HfInN<sub>2</sub> (No. 123), SL with (m, n) = (1, 1) / PET-OMat-S (machine-learned potential) / compression modulus 186 GPa